Computed values

When the removal of one surface atom as NH3(g) on β-Si$_{3}$N$_{4}$(10$\bar{1}$0) with 4.5 HBr/nm² adsorbed on the bare surface (1.32 nm² cell) is calculated with r2SCAN+rVV10 (remark: not checked against measurements; a rebuilt layer, which a real surface needn't reach; an upper bound), the minimum removal energy over the sites sampled, any ligands coming from the surface is 6.97 eV. When ruthenium substituting for titanium ($\mathrm{Ru_{Ti}}$) in tetragonal TiSrO$_{3}$ (charge -1, spin 1/2, about C4h symmetry) is calculated with DD-PBE0 on HSE06 geometries (remark: some of the distortion may be the host's own), the total oxygen spin population is 0.23 electrons, the total ruthenium spin population is 0.78 electrons, the total strontium spin population is 0.00 electrons and the total titanium spin population is -0.01 electrons. We ran r2SCAN+rVV10 + transition-state theory with a kT/h prefactor on a Si dangling bond (backed by two Si and one O) near the interface of HfO2 on Si(001) (0.4 Å into the Si from interface 1, the upper (001) face of Si against HfO2, total charge 0, reaction: Si• + NH3 → Si-NH2 + H) (remark: one path at one site in one model; the bonds that change differ from those named; the released atom ends up bonded, not free; the products have a lower arrangement; not checked against measurements) and found that its log10(k$_{rev}$/s⁻¹) with zero-point energy correction at 125 °C is 8.3 and its log10(k$_{rev}$/s⁻¹) with zero-point energy correction at 400 °C is 10.4. We ran r2SCAN+rVV10//rev-vdW-DF2 on adsorbed OH on Mo(110) with preadsorbed C$_{6}$H$_{6}$ at 1.7 per nm² (1.75 nm² cell) (remark: the same calculation in rev-vdW-DF2 missed its lab check on clean surfaces) and found that its reaction energy of formation from gaseous H$_{2}$O and gaseous H$_{2}$ is -1.43 eV. We ran r2SCAN molecular dynamics on one impact of a neutral 35 eV Ar atom on rearranged amorphous SiO$_{2}$ with F (incident along the normal, aimed at a point 0.1 Å from the highest Si atom, on a line that passes 0.89 Å from F 0.8 Å above the top and 0.10 Å from Si 0.4 Å below the top, slab at 0 K, depths below the host's highest atom, negative above it) (remark: one trajectory, not a mean; a learned potential made the glass) and found that its projectile kinetic energy E$_{k}$ at time 34.9 fs is 3.24 eV, its projectile kinetic energy E$_{k}$ at time 51.2 fs is 3.62 eV, its projectile kinetic energy E$_{k}$ at time 65.7 fs is 4.02 eV and its projectile kinetic energy E$_{k}$ at time 80.3 fs is 4.03 eV. We ran RPBE on Co (P63/mmc) (under a constant hydrostatic pressure of 4 GPa, in shear on (0001) along [1-100], other stresses relaxed, stress and strain counted from the hydrostatic state) and found that its τ$_{true}$ at shear strain γ = 1.4% is 1.36 GPa, its τ$_{true}$ at shear strain γ = 3.5% is 3.31 GPa, its τ$_{true}$ at shear strain γ = 5.2% is 4.75 GPa, its τ$_{true}$ at shear strain γ = 6.1% is 5.31 GPa, its τ$_{true}$ at shear strain γ = 7% is 5.77 GPa and its τ$_{true}$ at shear strain γ = 7.9% is 5.98 GPa. When gaseous SbF2Cl (name: chlorodifluoroantimony) is calculated with G0W0@ωB97X-D3(BJ)//ωB97X-D3(BJ), the E$_{B}$ of occupied level 1 (numbered from the HOMO, degenerate levels grouped) is 11.7 eV. When gaseous Mo(CO)3(PF3) (name: tricarbonyl(trifluorophosphine)molybdenum) is calculated with G0W0@ωB97X-D3(BJ)//ωB97X-D3(BJ) (remark: not checked against measurements), the E$_{B}$ of occupied level 7 (numbered from the HOMO, degenerate levels grouped) is 15.7 eV, the E$_{B}$ of occupied level 8 (numbered from the HOMO, degenerate levels grouped) is 15.9 eV, the E$_{B}$ of occupied level 9 (numbered from the HOMO, degenerate levels grouped) is 16.1 eV, the E$_{B}$ of occupied level 10 (numbered from the HOMO, degenerate levels grouped) is 16.1 eV, the E$_{B}$ of occupied level 11 (numbered from the HOMO, degenerate levels grouped) is 17.3 eV and the E$_{B}$ of occupied level 12 (numbered from the HOMO, degenerate levels grouped) is 18.1 eV. We ran harmonic transition-state theory on r2SCAN+rVV10//rev-vdW-DF2 on the surface reaction Rh(CH$_{3}$C(O)CHC(CH$_{2}$)O)(acac)2(ad) → Rh(acac)2(ad) + CH$_{3}$C(O)CHC(CH$_{2}$)O(ad) on Rh (100) (acac: acetylacetonate) (remark: the same calculation in rev-vdW-DF2 missed its lab check on barriers; close to its periodic image, so may depend on the cell's size; the barrier may be too low, as DFT didn't follow the whole path) and found that its log10 of the forward rate constant in s⁻¹ at 200 °C is 2.5, its log10 of the forward rate constant in s⁻¹ at 300 °C is 4.3, its log10 of the forward rate constant in s⁻¹ at 400 °C is 5.6 and its log10 of the reverse rate constant in s⁻¹ at 300 °C, per site at unit coverages is 1.3. We ran HSE on interstitial O in the Al$_{2}$O$_{3}$/Ge(001) interface region (0.1 Å into the amorphous Al2O3 from interface 2, the lower (001) face of Ge against Al2O3, bonded to 1 Al + 2 Ge at charge 0, bonded to 2 Ge at charge -2) (remark: one site in one model; a metastable level; includes a wider rearrangement of the stack; its rebonding leaves an atom further out short of a bond; the defect moves or rebonds away from this site; not converged with the cell's size; this method missed its lab check) and found that its vertical transition level relative to the Ge valence band maximum, q = -1 → -2 is 0.66 eV, its E$_{rel}$ (q: -1 → -2, after the vertical transition) is 0.21 eV and its mass-weighted distortion ΔQ (-1/-2) is 3.0 amu^½ Å. We ran HSE on a Ga vacancy near the interface between HfO$_{2}$ and GaN(0001) (1.6 Å into the GaN from interface 2, the N face, (000-1), of GaN against HfO2, at a site bonded to 4 N) (remark: one site in one model; a metastable level; includes a wider rearrangement of the stack; not converged with the cell's size; this method missed its lab check) and found that its thermodynamic charge transition level ε(+3/+2) referenced to the GaN valence band maximum is 0.90 eV, its CTL (+3/+2) depth below the GaN CBM is 2.31 eV, its (+3/+2) charge transition level above the a-HfO$_{2}$ VBM is 1.57 eV, its (+3/+2) charge transition level below the CBM of amorphous HfO$_{2}$ is 3.98 eV, its thermodynamic charge transition level ε(0/-3) referenced to the GaN valence band maximum is 2.44 eV and its thermodynamic charge transition level ε(-2/-3) referenced to the GaN valence band maximum is 1.54 eV. We ran r2SCAN+rVV10 on a wurtzite ZnO (0001) slab model (space group P63mc, 6 cation layers, no substrate) (2×2 cell, with 3 × (NH2⁻ added on the positive face and H⁺ added on the negative face) per 36 Å² cell) (remark: not checked against measurements; the relaxation didn't fully converge) and found that its effective coordination number (ECoN) of cation layer 1 from the positive polar face is 4.4, its effective coordination number (ECoN) of cation layer 2 from the positive polar face is 3.9, its effective coordination number (ECoN) of cation layer 3 from the positive polar face is 4.0, its effective coordination number (ECoN) of cation layer 4 from the positive polar face is 4.0, its effective coordination number (ECoN) of cation layer 5 from the positive polar face is 3.9 and its effective coordination number (ECoN) of cation layer 6 from the positive polar face is 3.8. When N at a subsurface interstitial site of the Co/Si-terminated CoSi(100) surface (1.3 N atoms/nm², most stable site 2.15 to 4.3 Å deep) is calculated with r2SCAN+rVV10 on rescaled rev-vdW-DF2 geometries (remark: the same calculation in rev-vdW-DF2 missed its lab check on pure metals; the slab may have a lower magnetic state; the clean slab may be magnetic), the reaction energy ΔE for NH$_{3}$(g) → absorbed N + 3/2 H$_{2}$(g) (ΔE < 0 exothermic) is 3.39 eV. When the reaction In-O + CH3OH → In-OCH3 + H-O of one molecule with one In-O bond in amorphous In2O3 (at one 2.12 Å bond picked for a low product, with the attacked In bonded to 6 O, and the leaving O to 4 In at angles of 94°, 94° and 115° to the bond, in the product) is calculated with r2SCAN+rVV10 (remark: a learned potential made the glass; other bonds change too; the molecule splits at another bond first; the attacked bond doesn't fully break), the r(In_attacked–O_leaving) is 2.32 angstrom, the In(attacked)–O(molecule) distance is 2.22 angstrom, the r(O_mol···H_transferred) is 1.87 angstrom and the distance of the transferred hydrogen atom from the leaving oxygen atom is 0.98 angstrom. We ran PBEsol ΔSCF on r2SCAN+rVV10 geometries on a surface Ti atom (bonded to H and 9 Ti, and to O of the adsorbate; 0.1 Å above the adsorbate-free surface's top heavy atom) beside the adsorbed product of the step H2O → OH* + H* (H2O dissociates at a bond to H) on bare Ti(0001) (coverage 0.84 per nm²) (remark: its lab check passed, but had no case like this; the product may have lower forms) and found that its Ti 2p3/2 core-level binding energy relative to E$_{F}$ (calibrated against one experimental peak) is 453.89 eV and its Ti 2p3/2 BE shift from the substrate signal is 0.16 eV. When the aqueous-phase conversion of [Fe(C$_{2}$H$_{5}$O$_{7}$P$_{2}$)(H$_{2}$O)$_{4}$]⁻ to [Fe(C$_{2}$H$_{4}$O$_{7}$P$_{2}$)(H$_{2}$O)$_{4}$]²⁻ with release of H⁺ (ligand, in any protonation state: 1-hydroxyethane-1,1-diphosphonate) is calculated with PBE0-D3(BJ)/SMD//B3LYP-D4 with 12 explicit outer waters (remark: the same calculation in ωB97M-V/SMD missed its lab check; the method's mean absolute error on like measurements is 2.2 log units), the dissociation constant (pKa, 25 °C) is 4.5. We ran PBEsol ΔSCF on r2SCAN+rVV10 geometries on a surface Al atom (bonded to 3 N, and to O of the adsorbate; 1.7 Å below the adsorbate-free surface's top heavy atom) beside intact adsorbed MeOH on AlN (0001) face with adsorbed fluorine (F/top-layer Al atomic ratio = 0.75) (coverage 1.00 per nm²) (remark: its lab check passed, but had no case like this; the slab has an unscreened polarization field; the slab's own field lowers the top's lines by roughly 0.55 eV against the substrate's; its calibration, in a metal, may not carry over; a bond of the surface opens) and found that its binding energy E$_{b}$ of the aluminum 2p3/2 level with respect to the vacuum level of the surface without adsorbates (calibrated to one measured line) is 80.20 eV. When an ordered monolayer of the alcohol C8H18O (R-OH → RO* + H*, R = octyl, H* on a surface anion) on ZrO$_{2}$(001) (monoclinic, clean surface) is calculated with r2SCAN+rVV10 on rev-vdW-DF2 geometries (remark: this kind of calculation missed its lab check), the grafting density σ with the lower energy per molecule (tested at 2.48 and 3.73) is 2.48 molecules/nm². When Al-site-doped AlP (F-43m) with 7.6×10²⁰ Sn atoms per cm³ (3.12% of that sublattice) (periodic array of neutral dopants, at the undoped r2SCAN lattice, no spin-orbit coupling) is calculated with r²SCAN (remark: not checked against measurements), the Fermi level relative to the conduction band minimum is 0.335 eV. When the reaction Hf(N(CH3)2)3(NH3)(Cp)* → Hf(N(CH3)2)2(NH3)(Cp)* + N(CH3)2* on Hf/N-terminated HfN(100) is calculated with RPBE//rev-vdW-DF2 (remark: this method puts whole depositions too far uphill), the reaction energy relative to isolated adsorbed species, without coadsorbate interactions is -0.71 eV. We ran r2SCAN+rVV10 on the band of the C-H stretch of CH bonded to two C and W (the 2nd highest in wavenumber of 3 such; one mode per cell) at the reacting site after the step aniline → NHPh* + H* (aniline dissociates at a bond to H) on clean W(110) (1.1 nm² cell) (remark: the product may have lower forms) and found that its mean internuclear distance r of the bonds taking part in the stretch is 1.087 angstrom and its Cartesian IFC between the bonded atoms in the bond direction is 31.6 eV/Å². We ran HSE06-D3(BJ)//r2SCAN+rVV10 on the etch step (*Cl)(*PCl)InCl2 → the surface without it + InCl3(g) (InCl3 leaving; once the site has reacted with 3 Cl2) on pristine InP(110) surface (1.47 nm² cell) (remark: not checked against measurements; it's only for a move to another site) and found that its reaction energy with the products still adsorbed is 0.00 eV. When Sr-doped rutile TiO$_{2}$ with 1 Sr replacing Ti and 1 O vacancy per 12 formula units (lowest arrangement found, stress-free, space group P1) is calculated with DD-PBE0 on r2SCAN+rVV10 geometries (remark: not checked against measurements; the rutile cell is probably only metastable; the rutile cell is partly reconstructed; the rutile cell can't hold a distortion that may lower it), the calculated band gap E$_{g}$ is 3.71 eV. When Ru(C$_{6}$H$_{6}$)(chd)* → Ru(cyclo[CCHCHCHCHCH])(chd)* + H* on Ru(0001), CO precoverage 7.5 nm⁻² (1.59 nm² cell, chd: 1,3-cyclohexadiene) is calculated with harmonic transition-state theory on RPBE//rev-vdW-DF2 (remark: any barrier to entering the layer is left out), the log10 of the reactive sticking coefficient at 300 °C, neglecting site blocking by the layer is -21.1. When palladium diffusion via vacancies in cubic RuSi (Pm$\bar{3}$m, #221) (on Ru's site, paired with a vacancy of Ru) is calculated with PBEsol on r2SCAN geometries (remark: the same calculation in r2SCAN missed its lab check; may not be converged with the cell's size; an upper bound), the activation energy for diffusion with a frozen-in vacancy concentration is 3.53 eV. We ran r2SCAN with semicore states on an O atom (bonded to 3 Ga at 1.88 to 2.01 Å) in amorphous Ga-Zn oxide (Ga:Zn = 5:1) (defect-free, quenched sample 4) (remark: such values missed their lab check; a learned potential made the glass) and found that its ¹⁷O NMR quadrupolar coupling parameter C_Q is 5.90 MHz. We ran PBEsol on rescaled r2SCAN geometries on a freestanding [100]-oriented nanowire, 0.94 nm in diameter, of cubic OsSi (Pm$\bar{3}$m, #221) (16 atoms per repeat, as Os8Si8) (remark: this method missed its lab check on elements' work functions) and found that its WF is 4.72 eV. We ran ωB97X-D3(BJ) on Cu(dmap)2 + H → Cu(CH$_{3}$N(CH$_{3}$)CH$_{2}$C(CH$_{3}$)O)(dmap) + H$_{2}$ (abstraction, gas phase) (dmap: 1-dimethylamino-2-propoxide) and found that its ΔS$_{rxn}$ at 298 K and 1 bar is 33.4 J/(mol K) and its ΔZPVE from reactants to products is -9.9 kJ/mol. We ran GGA-PBEsol on interstitial C at the asymmetric 61.9° grain boundary (1 -5 5)/(-7 -1 1) (Σ17) in fluorite CoSi2 (site ranked 35 of 107 from the most stable by a learned potential, 0.99 solute atoms per nm²) (remark: not checked against measurements; it moved off that site as it relaxed; may depend on the cell's size) and found that its segregation energy E$_{seg}$ referenced to the lowest-energy site in bulk CoSi$_{2}$ (negative = favorable) is 0.09 eV. We ran r2SCAN with semicore states on an O atom (bonded to 2 Ga and 1 Zn at 1.80 to 1.91 Å) in amorphous oxide of Ga and Zn in the atomic ratio 2:1 (defect-free, quenched sample 4) (remark: such values missed their lab check; a learned potential made the glass) and found that its ¹⁷O NMR quadrupolar coupling parameter C_Q is 4.67 MHz. We ran RPBE//rev-vdW-DF2 on the reaction Al(C2H5)Cl2* → AlCl2* + C2H5* on Al/Cu-terminated θ-CuAl2(101) (remark: this method puts whole depositions too far uphill) and found that its reaction energy relative to isolated adsorbed species, without coadsorbate interactions is 0.10 eV. When nickel substituting for zinc ($\mathrm{Ni_{Zn}}$) in zinc-blende ZnS (net spin 2 μB at charge 0 and 1 μB at charge -1) is calculated with DD-r2SCAN, the total mass-weighted distortion ΔQ (0/-1) is 1.89 amu^½ Å and the max. atomic displacement, 0/-1 is 0.09 angstrom.